Calculated properties

| Crystal | Symmetry | Case | Method | Result |
|---|---|---|---|---|
| Ge3Si | #166 | +0.5% biaxial strain in the (0001) plane | PET-MAD-S 1.6 (machine-learned potential) | strain energy per atom 0.535 meV/atom; mean in-plane stress σ_∥ (positive = tensile) 0.766 GPa |
| TaRhCo2 | #123 | +0.75% biaxial strain in the (100) plane | PET-OMat-S (machine-learned potential) | strain energy per atom 1.511 meV/atom; mean in-plane stress σ_∥ (positive = tensile) 2.457 GPa |
| InGa2AsSb2 | #119 | +0.5% uniaxial strain along [100] | LDA | strain energy per atom 0.154 meV/atom; tension-positive uniaxial stress 0.376 GPa |
| Ga5AlP6 | #8 | -2% biaxial strain in the (001) plane | GFN1-xTB (tight binding) | strain energy per atom 8.828 meV/atom; mean in-plane stress σ_∥ (positive = tensile) -3.269 GPa |